Within r2SCAN+D3(BJ), TiTeSe2 (#6) (+3.6% strain applied along the [100] axis) (remark: doubtful) is found to have a maximum distance from Ti to its first-shell neighbors of 3.301 Å. Within r²SCAN, Hf4TiAl3 (#69) (+3% (001) biaxial strain) is found to have a maximum distance from Ti to its first-shell neighbors of 3.170 Å and a strain perpendicular to the (001) plane of -2.943 %. Ti6C5S (#12) (9 GPa) was studied in r²SCAN, where its maximum distance from Ti to its first-shell neighbors equals 2.342 Å and its volumetric strain equals -3.588 %. Within r²SCAN, TiWO5 (#38) is found to have a maximum distance from Ti to its first-shell neighbors of 1.995 Å. TiVRh (#13) (20 GPa) was studied in r²SCAN, where its maximum distance from Ti to its first-shell neighbors equals 3.103 Å and its volumetric strain equals -8.585 %. Within r²SCAN, Ti2W5 (Fmmm) (-1.5% biaxial strain in the (001) plane) is found to have a maximum distance from Ti to its first-shell neighbors of 2.772 Å and a strain perpendicular to the (001) plane of 1.293 %. Ti4CN3 (#65) (-0.8% strain applied along the [010] axis) was studied in r²SCAN, where its maximum distance from Ti to its first-shell neighbors equals 2.146 Å and its average transverse strain equals 0.160 %. TiIrSi (#62) (+1% strain applied along the [001] axis) was studied in r²SCAN, where its maximum distance from Ti to its first-shell neighbors equals 2.913 Å and its average transverse strain equals -0.325 %. Within r²SCAN, Ti2WAl2 (C2/m) (at 5 GPa) is found to have a maximum distance from Ti to its first-shell neighbors of 3.302 Å and a volumetric strain of -3.177 %. Within HSE, SrCaTi4O10 (#1) is found to have a maximum distance from Ti to its first-shell neighbors of 2.060 Å. TiMnPdCd (#47) (+0.75% (010) biaxial strain) was studied in GGA-PBEsol (remark: doubtful), where its maximum distance from Ti to its first-shell neighbors equals 2.921 Å and its strain perpendicular to the (010) plane equals -0.904 %. TiWAl6 (#12) (-0.5% strain applied along the [100] axis) was studied in r²SCAN, where its maximum distance from Ti to its first-shell neighbors equals 2.833 Å and its average transverse strain equals 0.088 %. TiSn3SSe7 (#6) (-2.4% (001) biaxial strain) was studied in r2SCAN+D3(BJ), where its maximum distance from Ti to its first-shell neighbors equals 2.637 Å and its strain perpendicular to the (001) plane equals 2.319 %. Within HSE, Al2TiO5 (Pnnm) (+2% biaxial strain in the (010) plane) is found to have a maximum distance from Ti to its first-shell neighbors of 1.825 Å and a strain perpendicular to the (010) plane of -1.580 %. Within r²SCAN, brookite TiO2 (Pbca) is found to have a maximum distance from Ti to its first-shell neighbors of 2.054 Å. Within r²SCAN, HfTiV2N4 (Pmm2) (-1.6% uniaxial strain along [001]) is found to have a maximum distance from Ti to its first-shell neighbors of 2.198 Å and an average transverse strain of 0.402 %. Within r²SCAN, ordered Zr0.5Ti0.5N (#5) (-4.5% (010) biaxial strain) is found to have a maximum distance from Ti to its first-shell neighbors of 2.272 Å and a strain perpendicular to the (010) plane of 3.329 %. TaTi3Co12 (#71) was studied in r²SCAN (remark: doubtful), where its maximum distance from Ti to its first-shell neighbors equals 2.605 Å. Within r2SCAN+D3(BJ), TiSe5 (#63) (+1.2% (010) biaxial strain) is found to have a maximum distance from Ti to its first-shell neighbors of 2.674 Å and a strain perpendicular to the (010) plane of -0.418 %. Within r²SCAN, Ti2CrCN2 (#42) (4 GPa) is found to have a maximum distance from Ti to its first-shell neighbors of 2.169 Å and a volumetric strain of -1.368 %. TiAlO3 (#62) was studied in r²SCAN, where its maximum distance from Ti to its first-shell neighbors equals 2.282 Å. Within r²SCAN, Na2ScTiO4 (P2/m) (+0.8% biaxial strain in the (001) plane) is found to have a maximum distance from Ti to its first-shell neighbors of 2.095 Å and a strain perpendicular to the (001) plane of -0.398 %. ZrTiS4 (P2/m) (-3% biaxial strain in the (100) plane) was studied in HSE06+D3, where its maximum distance from Ti to its first-shell neighbors equals 2.413 Å and its strain perpendicular to the (100) plane equals 0.980 %. TiGa2 (Cmmm) was studied in r²SCAN, where its maximum distance from Ti to its first-shell neighbors equals 3.061 Å. Within r²SCAN, TiRu3Al5 (#44) (7.5 GPa) is found to have a maximum distance from Ti to its first-shell neighbors of 2.932 Å and a volumetric strain of -4.827 %. Within r²SCAN, Ti5In2 (#12) (-3% strain applied along the [001] axis) is found to have a maximum distance from Ti to its first-shell neighbors of 3.203 Å and an average transverse strain of 1.121 %. Hf3TiO8 (Pmmm) (at 3 GPa) was studied in r²SCAN, where its maximum distance from Ti to its first-shell neighbors equals 2.128 Å and its volumetric strain equals -1.061 %. TiRuNi3Al3 (#38) (+1.6% strain applied along the [100] axis) was studied in r²SCAN, where its maximum distance from Ti to its first-shell neighbors equals 2.982 Å and its average transverse strain equals -0.403 %. Zr2Ti4GeAs2 (#38) (1.5 GPa) was studied in r²SCAN, where its maximum distance from Ti to its first-shell neighbors equals 3.164 Å and its volumetric strain equals -1.097 %. Within r²SCAN, TiNbSi4 (C2/m) (+1.5% biaxial strain in the (001) plane) is found to have a maximum distance from Ti to its first-shell neighbors of 2.898 Å and a strain perpendicular to the (001) plane of -0.914 %. Within r²SCAN, ordered Zr0.25Ti0.75O2 (#6) (+1.2% strain applied along the [010] axis) is found to have a maximum distance from Ti to its first-shell neighbors of 2.053 Å and an average transverse strain of -0.027 %. Zr2TiMoN4 (#10) (-1.5% (100) biaxial strain) was studied in r²SCAN, where its maximum distance from Ti to its first-shell neighbors equals 2.151 Å and its strain perpendicular to the (100) plane equals 1.415 %.